compound  space group  system  theory  remark  result
clean (110) facet of W  -  reaction imidazole → C3H3N2* + H* (by C-H scission), 1.13 nm² cell  rev-vdW-DF2//r2SCAN+rVV10  not checked against measurements  reaction energy (from the separated reactants to the adsorbed products, with the surface annealed) -2.79 eV
β-Si₃N₄(0001) surface with OH and NH densities of 6.0 and 6.0 nm⁻², respectively  -  reaction Hacac → acac* + H* (by O-H scission, opening one of the surface's Si-N bonds; Hacac = acetylacetone (enol)), 1.50 nm² cell  r2SCAN+rVV10  the slab has a lower form  length of the new H-N bond in the product 1.01 Å; length of the new O-Si bond in the product 1.70 Å
amorphous Ta₂O₅ surface bearing 4.7 OH per square nanometer  -  etch step *Ta + *OH + HF(g) → *Ta-F + H2O(g) (HF turning OH into H2O), at a site with one Ta that starts bonded to O at 1.88, O at 1.93, O at 1.98, O at 2.01, O at 2.02 and O at 2.14 Å, 1.27 nm² cell  RPBE//r2SCAN+rVV10  not checked against measurements; a higher saddle may lie on the way; one patch of a glass that a learned potential made; the saddle covers only a later part of the step; the saddle covers only part of the step; the surface is metastable, as it has a lower form  reverse barrier (from the adsorbed products) 0.24 eV
wet-etch step in which aqueous HF₂⁻ and NH₄⁺ together break the Si-O bond of the SiO₂ model Si(OH)F₂-OSi(OH)₃  -  3 further explicit waters, etchant at 1 mol/L, its parts already together, an alternative to the lowest path found, associative path  r2SCAN-D4/SMD//B3LYP-D4  this method missed its lab check  Gibbs energy barrier at 25 °C (largest rise from the reactants or any minimum reached first) 32.9 kJ/mol
reduced-density amorphous InGaZnO₄ (ρ = 5.53 g cm⁻³)  -  H atom (neighbours Ga at 1.63 Å (which has 3 O), Zn at 1.79 Å (4 O); nearest O at 2.59 and 2.59 Å) at an O vacancy holding one H (charge +1; as H on metal; the missing O was bonded to 1 Ga and 2 Zn; nearest metals Ga at 1.7 Å, Zn at 1.8 Å, Zn at 2.4 Å, Zn at 3.3 Å and Zn at 3.4 Å)  LAK on r2SCAN geometries  such values missed their lab check, which had only other elements; a learned potential made the glass  quadrupole coupling C_Q of ²H 0.081 MHz; field-gradient asymmetry η 0.14
bond cleavage in Mo(NH₂)Cl₄* yielding Mo(NH)Cl₄* and H* on the Mo/N-terminated (001) facet of β-phase Mo₂N  -  -  rev-vdW-DF2  this method puts whole depositions too far uphill  reaction energy (each species adsorbed separately) 0.02 eV
Al atom dissolved interstitially in amorphous LaAlO₃  -  charge +3, mean over cells  DD-PBE0 on r2SCAN geometries  not checked against measurements; a learned potential made the glass; a lower path may be missing  barrier to migrate 10 Å from its lowest site 3.71 eV
otherwise H-covered 4H-SiC(0001) with bilayer steps  -  reaction NH2* → NH* + H* (decomposition of an adsorbed fragment; the group's H moves to a surface C atom that is two bonds from its site) at two neighbouring atoms of a step's edge (C-NH2 and bare C), 2.62 nm² cell  r2SCAN+rVV10  the reference surface relaxed to a lower form  H-C distance at the transition state (a bond that the reaction forms) 1.49 Å; N-H distance at the transition state (a bond that the reaction breaks) 1.32 Å; lower bound on the transition state's imaginary frequency 1802 cm-1
Ca and Zr co-doped wurtzite AlN (25% and 25% of cation sites, respectively)  -  stress-free, one quasi-random Al24Ca12Zr12N48 cell, lowest unconstrained path found for polarization reversal in 48 formula units  r2SCAN+rVV10  -  volume per cation site (at the transition state) 25.96 Å³; c/a ratio (at the transition state) 1.423; calculated band gap (at the transition state) 1.52 eV
gas-phase dissociation Ga(OEt)2 → Ga(OEt) + OEt  -  -  PBE0-D3(BJ)//ωB97X-D3(BJ)  not checked against measurements; a structure keeps a stray imaginary mode  bond dissociation energy at 0 K 1.44 eV
amorphous oxide of In and Ga in the atomic ratio 1:1  -  In atom (bonded to 6 O; 2.85 Å from the defect) at interstitial H (charge +1; as a hydroxyl; nearest metals In at 2.7 Å, Ga at 2.7 Å, In at 2.7 Å, Ga at 2.8 Å and In at 2.9 Å)  HSE06 on r2SCAN geometries  such values missed their lab check, which had only other elements; a learned potential made the glass; includes a lasting rearrangement of the glass  quadrupole coupling C_Q of ¹¹⁵In 208 MHz
AlH₂(CH₃)* decomposition to AlH₂* + CH₃* on an Al-terminated γ-TiAl(110) slab  -  -  harmonic transition-state theory on RPBE//rev-vdW-DF2  -  log10 of the forward rate constant in s⁻¹ (200 °C) 2.9; log10 of the forward rate constant in s⁻¹ (300 °C) 4.5; log10 of the forward rate constant in s⁻¹ (400 °C) 5.7; log10 of the backward rate constant in s⁻¹ (300 °C, per site at unit coverages) 7.9; log10 of the reaction probability per collision from the gas (300 °C) -0.3
amorphous HfO₂ surface bearing 6.7 OH groups per nm²  -  reaction O-H* + HfCl4 → O-HfCl3* + HCl at a full inhibitor layer of iodoethane (bound by EtI → C2H5* + I*; 1.7 per nm²), less one molecule per cell,, 1.19 nm² cell, gas at 10 Pa  transition-state theory on r2SCAN+rVV10  not checked against measurements; one patch of a glass that a learned potential made; with estimated vibrations  log10 of the rate constant of desorption of the gaseous product in s⁻¹ (250 °C) 9.2; log10 of the reaction probability per collision (250 °C) 0.0
isolated neutral K–Xe diatomic system  -  lowest electronic state found, spin-unrestricted  scalar-relativistic r2SCAN  -  net number of unpaired spins (1.2 Å apart) 3; net number of unpaired spins (1.3 Å apart) 1; net number of unpaired spins (1.4 Å apart) 1; net number of unpaired spins (1.5 Å apart) 1; net number of unpaired spins (1.6 Å apart) 1; net number of unpaired spins (1.8 Å apart) 1
the gas-phase reaction HfCp2(NMe2)2 → HfCp2H(NMe2) + MeN=CH2  -  -  transition-state theory on r2SCAN-D4//PBE0-D3(BJ)  not checked against measurements  log10 of the high-pressure rate constant in s⁻¹ (200 °C) -10.7; log10 of the high-pressure rate constant in s⁻¹ (300 °C) -6.6; log10 of the high-pressure rate constant in s⁻¹ (400 °C) -3.7
Si(110) (rest of the surface covered with H)  -  reaction BH2* + H* → BH* + H2(g) (elimination from an adsorbed fragment; the group's H leaves with the other site's H, and its B atom bonds to that site) at two bonded surface atoms (Si-BH2 and Si-H), 1.25 nm² cell  transition-state theory on HSE06-D3(BJ)//r2SCAN+rVV10 with a CCSD(T) cluster correction  not checked against measurements; an unconfirmed saddle  log10 of the rate constant of crossing the barrier in s⁻¹ (400 °C) -1.7; log10 of the rate constant of crossing the barrier in s⁻¹ (600 °C) 2.0; log10 of the rate constant of crossing the barrier in s⁻¹ (800 °C) 4.4; log10 of the rate constant of crossing the barrier in s⁻¹ (1000 °C) 6.0
aqueous cleavage of the In-O bond of In(OH)2(H2O)-OGa(OH)2(H2O) (a cluster model of an oxide of In, Ga, Zn or Sn, such as IGZO or ITO) by H3PO4  -  3 further explicit waters, etchant at 1 mol/L, a path on which the metal first binds the new group  r2SCAN-D4/SMD//B3LYP-D4  this method missed its lab check; includes the metal's uptake of water; the metal may hold too few waters; forms with a further bridge, which can be much lower, were left out  Gibbs energy of the reactant complex relative to the separated reactants (25 °C) -94.4 kJ/mol; Gibbs energy of the first transition state relative to the separated reactants (In-O forms, 25 °C) -59.6 kJ/mol; Gibbs energy of the first intermediate relative to the separated reactants (with the bond whole and a new group other than water on the metal, 25 °C) -79.8 kJ/mol; Gibbs energy of the second transition state relative to the separated reactants (2 H transfers, 25 °C) -82.8 kJ/mol; Gibbs energy of the second intermediate relative to the separated reactants (with the bond whole and a new group other than water on the metal, 25 °C) -103.9 kJ/mol; Gibbs energy of the third transition state relative to the separated reactants (In-O breaks, 25 °C) -61.1 kJ/mol
amorphous Al₂O₃ surface bearing 7.2 OH groups per nm²  -  reaction PhCOOH → C7H5O2* + H* (by O-H scission; PhCOOH = benzoic acid), 1.11 nm² cell, gas at 10 Pa  transition-state theory on rev-vdW-DF2//r2SCAN+rVV10  this method missed its lab check on sticking probabilities; includes a surface proton's move; one patch of a glass that a learned potential made; other bonds change too; the product can fall back, so it assumes a further step that takes 1 s; the slab has a lower form  log10 of the net rate per site in s⁻¹, ignoring competing reactions (150 °C) 0.5; log10 of the net rate per site in s⁻¹, ignoring competing reactions (250 °C) -0.5; log10 of the net rate per site in s⁻¹, ignoring competing reactions (350 °C) -2.7; log10 of the net rate per site in s⁻¹, ignoring competing reactions (450 °C) -4.3
reaction ZrCl₂Br₂(g) + e⁻ → ZrClBr₂⁺(g) + Cl(g) + 2e⁻  -  -  PBE0-D3(BJ)//ωB97X-D3(BJ)  not checked against measurements  thermochemical threshold energy at 0 K 12.54 eV
isolated neutral Sc–Sn diatomic system  -  lowest electronic state found, relative to the separate atoms  scalar-relativistic MP2  not checked against measurements  interaction energy (0.7 Å apart) 597.6 eV; interaction energy (0.8 Å apart) 367.7 eV; interaction energy (0.9 Å apart) 238.0 eV; interaction energy (1 Å apart) 159.6 eV; interaction energy (1.1 Å apart) 108.7 eV; interaction energy (1.2 Å apart) 73.87 eV
clean (111) facet of Cu  -  reaction RuO4 → RuO4* (between the inhibitors) at a full inhibitor layer of aniline (bound by aniline → C6H6N* + ½ H2; 5.4 per nm²), less one molecule per cell,, 1.48 nm² cell, gas at 10 Pa  transition-state theory on r2SCAN+rVV10  not checked against measurements; from a constrained structure, not a true saddle; the adsorbed precursor is ionized, so this holds only at about one per cell; the top may be a constrained point on the way into the layer; with estimated vibrations  log10 of the net rate per site in s⁻¹, ignoring competing reactions (150 °C) -3.0; log10 of the net rate per site in s⁻¹, ignoring competing reactions (250 °C) -2.3; log10 of the net rate per site in s⁻¹, ignoring competing reactions (350 °C) -1.8
MgCu₄In  F4̄3m  averaged over orientations, single crystal with fully diffuse surfaces  PBEsol + a Boltzmann size-effect model  not checked against measurements; its bulk resistivity comes from a calculation that missed its lab check  thin-film resistivity at 295 K (5 nm thick) 17.2 μΩ cm; thin-film resistivity at 295 K (10 nm thick) 13.0 μΩ cm; thin-film resistivity at 295 K (20 nm thick) 10.7 μΩ cm; thin-film resistivity at 295 K (50 nm thick) 9.38 μΩ cm
O vacancy near the interface of the (001) face of monoclinic HfO₂ on amorphous SiO₂  -  6.2 Å into the amorphous SiO2 from interface 1, at a site bonded to 2 Si  r2SCAN  one site in one model; includes a wider rearrangement of the stack; not converged with the cell's size; the same calculation in HSE06 missed its lab check  effective correlation energy U (charge +1) -1.88 eV
CH₃NCH₂* → CH₃NCH* + H* on the Mo/Si-terminated (110) surface of tetragonal MoSi₂  -  -  rev-vdW-DF2  this method missed its lab check  activation barrier from the adsorbed reactant 0.59 eV; energy of the transition state relative to the gas-phase reactant -1.56 eV
Ti5/Ir(111)  -  lowest form found, unreacted with the surface  r2SCAN+rVV10  this method missed its lab check  binding energy per atom against isolated adatoms (positive if bound) -0.49 eV; energy to detach one atom as an isolated adatom -0.79 eV; energy per atom relative to the bulk metal -1.07 eV; binding energy per atom against free atoms (positive if bound) 5.94 eV; energy to split into adsorbed clusters of 3 and 2 atoms -1.02 eV
gaseous AlH2Et  -  name: ethyldihydridoaluminium  ωB97X-D3(BJ)  -  Hirshfeld charge on the Al atom 0.52 e; Hirshfeld charge on each lone H on the central Al -0.17 e; Hirshfeld charge on the ethyl ligand -0.18 e
diamond (carbon)  -  B–vacancy defect pair (B_C–V_C), charge 0, spin 1/2, about Cs symmetry, nucleus: C with 4 C at 1.54 to 1.56 Å, 2.44 Å from the atom with the most spin, mean of 2 alike, the higher in isotropic coupling's size of 2 such  r2SCAN on HSE06 geometries  may be spin-contaminated  net spin on the atom (in its Voronoi cell) 0.030 electrons
an O vacancy with added N near the interface of amorphous HfO2 on amorphous InGa3Zn2O8  -  0.1 Å into the amorphous HfO2 from interface 2  HSE06  one site in one model; the glass itself may hold the carrier; includes a wider rearrangement of the stack; this method missed its lab check  transition level above valence band of amorphous InGa3Zn2O8 (+1/-1) 2.36 eV
gas-phase conversion of WF₆ to W(OOH)F₅ via protonolysis by H₂O₂ with release of HF  -  -  transition-state theory with Eckart tunneling on r2SCAN-D4//ωB97X-D3(BJ)  the same calculation in ωB97M-V missed its lab check on rates  log10 of the rate constant in cm³ molecule⁻¹ s⁻¹ (100 °C, high-pressure limit) -22.7; log10 of the rate constant in cm³ molecule⁻¹ s⁻¹ (200 °C, high-pressure limit) -20.8; log10 of the rate constant in cm³ molecule⁻¹ s⁻¹ (300 °C, high-pressure limit) -19.5; log10 of the rate constant in cm³ molecule⁻¹ s⁻¹ (400 °C, high-pressure limit) -18.6
initially bare rutile TiO2(110), after replacing 1.7 O per nm² by 2 Br each  -  1.15 nm² cell  RPBE//r2SCAN+rVV10  a rebuilt layer, which a real surface needn't reach; sensitive to the slab's thickness  shift of the vacuum level from the unmodified surface (against the potential deep in the slab) 0.62 eV
bare C54-TiSi2(001)  -  tetrakis(ethylmethylamido)hafnium adsorbed, 1.57 nm² cell  rev-vdW-DF2//r2SCAN+rVV10  not checked against measurements; includes a rearrangement of the surface; the slab has a lower form  molecular adsorption energy (negative if bound) -3.01 eV
polar orthorhombic (Pca21) ZrO2 with Ga on 12.5% of the cation sites and compensating vacancies on 3.12% of the O sites  -  (001) film at 0% biaxial strain, one quasi-random Zr28Ga4O62 cell, single domain, axis 1 the long one and 3 along the polarization as counted from fluorite  r2SCAN  not checked against measurements; the polar phase is strongly distorted  elastic constant C11 269 GPa; elastic constant C22 355 GPa; elastic constant C33 367 GPa; elastic constant C23 126 GPa; elastic constant C13 90 GPa; elastic constant C12 117 GPa